hexagonal iron germanide (10-10) surface (P6/mmm), 14.3 Å thick by CHGNet 0.3.0 (machine-learned potential) -> surface energy 1.0 J/m²
lanthanum ditelluride (100) surface (Pma2), 6.8 Å thick by DFT (PBEsol) -> surface energy 0.8 J/m²
rock-salt HfN (Fm-3m), (001) surface, 11.2 Å film by DFT (PBEsol) -> surface energy 1.7 J/m²
FeNiB2 (Pmc21), (010) surface, 7.9 Å film by DFT (PBE) (remark: doubtful) -> surface energy 2.7 J/m²
GeSiN2O (010) surface (Cm), 6.0 Å thick by DFT (PBE) -> surface energy 1.7 J/m²
LiAsSe2 (110) surface (C2/m), 10.9 Å thick by DFT (PBEsol) -> surface energy 0.2 J/m²
TaSiC2 (R3m), (11-20) surface, 4.8 Å film by DFT (PBE) -> surface energy 1.9 J/m²
Ga3NAs2 (11-20) surface (P3m1), 5.6 Å thick by PBEsol+D3(BJ) (remark: doubtful: it includes the strain energy of another functional's geometry) -> surface energy 0.8 J/m²
D022 titanium trialuminide (100) surface, 9.5 Å thick by EAM (force field) -> surface energy 1.0 J/m²
Sn3STe2 (P-3m1), (10-10) surface, 11.2 Å film by DFT (PBEsol) -> surface energy 0.4 J/m²
MnCuCdAl (110) surface (P4mm), 4.0 Å thick by DFT-LDA (remark: doubtful: it includes the strain energy of another functional's geometry) -> surface energy 1.5 J/m²
PdCoO2 delafossite (11-20) surface, 7.2 Å thick by DFT (PBEsol) (remark: doubtful: it includes the strain energy of another functional's geometry) -> surface energy 1.8 J/m²